Computed values

Task: estimate the r2SCAN, Reuss's bound at 300 K result for Sc2InAl2 (space group Cmmm).
Answer: r2SCAN Reuss-averaged bulk modulus at 300 K 77.4 GPa

Q: What does DFT (r2SCAN) give for double perovskite bismuth nickel manganese oxide (space group P2_1/c) (remark: with spin-orbit coupling)?
A: The formation energy with respect to competing phases is 41 meV atom⁻¹.

Task: estimate the HSEsol result for MgCdO2 (space group R-3m).
Answer: ΔHf -1.93 eV/atom

Task: estimate the DFT (r2SCAN) result for silver(III) oxide (space group Fdd2).
Answer: minimum principal converse piezoelectric coefficient d with the field along the polar axis -2.2 pC/N, maximum thickness-shear mode (TSM) coupling k² 1.3 %, largest thin-film transverse piezoelectric coefficient e31,f 0.29 C/m² and (e31,f²/ε)_max 1.1 GPa

Task: estimate the Boltzmann equation in r2SCAN+rVV10 result for digallium pentatelluride (space group I4/m).
Answer: κL anisotropy (max/min) at 300 K from the r²SCAN phonon BTE 1.68, lattice thermal conductivity along the least conductive direction at 300 K (BTE, r2SCAN) 2.54 W/(m K), mean relative phonon linewidth at 300 K (dispersion-corrected r2SCAN) 1.2 % and directionally averaged lattice thermal conductivity κL at 300 K from the r2SCAN phonon BTE 3.12 W/(m K)

Q: What does hybrid DFT (HSE06) give for InTa3O9 (space group P2_1/m)?
A: The calculated Eg^dir is 4.60 eV.

Task: estimate the BSE on r2SCAN result for GaAl2P3 (space group Cc).
Answer: P K-edge XLD 0.11 Mb and Bethe-Salpeter exciton binding energy Eb of the first P 1s absorption peak -1.8 eV

Q: What does Boltzmann equation in the hybrid HSE06 give for cadmium tin phosphide chalcopyrite?
A: The off-diagonal fraction κOD/κL at 300 K from phonon Boltzmann transport at the HSE06 level is 1.00 %, the lattice thermal conductivity anisotropy ratio κ_max/κ_min at 300 K (BTE, HSE06) is 1.06, the HSE06-BTE phonon thermal conductivity at 300 K, minimised over all directions is 19.20 W/(m K), the average fractional linewidth Γ/ω at T = 300 K from the HSE06 phonon BTE is 0.50 % and the orientation-averaged phonon thermal conductivity at 300 K calculated with the HSE06 hybrid functional is 19.6 W/(m K).
Measurements on it find a thermal conductivity of 14 W/(m K) (chalcopyrite, 300 K).

Task: estimate the DFT (r2SCAN) result for Ba2CrNbO6 (space group R-3m).
Answer: shear elastic modulus 63 GPa and Young's modulus E 163 GPa

Task: estimate the DFT (r2SCAN) result for PdSe (space group P42/m) (remark: only rough, in a semimetal).
Answer: ωp,mid/ωp,max (principal values) 0.96

Q: What does hybrid DFT (HSE06) give for Sr2GeO4 (space group Fd-3m)?
A: The volume is 14.9 Å3/atom.

Task: estimate the DFT (r2SCAN) result for ScHf (space group P-6m2) (remark: the magnetic order is undecided).
Answer: maximum on-site magnetic moment 0.11 Bohr magnetons, Js 0.05 T, abs(P(EF)) 1 % and energy gain of the FM state over the most stable alternative spin configuration 2 meV per magnetic atom

Task: estimate the r2SCAN0 result for Ba4ZrO6 (space group R-3c).
Answer: ion-clamped dielectric constant 3.67, frequency of the softest optical mode at the Brillouin-zone center 48 1/cm and maximum phonon frequency ω_max at Γ (with NAC) 596 1/cm

Q: What does DFT (r2SCAN) give for Cd2Ge2As3P (space group C2)?
A: The LTC in the direction of easiest heat flow at 300 K from the phonon Boltzmann equation at the r2SCAN level is 7.35 W/(m K).

Task: estimate the DFT (r2SCAN) result for DyCo3Si2 (space group P6/mmm).
Answer: volume 13.3 Å3/atom

Q: What does DFT (r2SCAN) give for the (20-1) PZT 60/40 surface (space group Cm) (remark: perhaps lowered by a distortion)?
A: The γ_surf is 1.38 J/m2.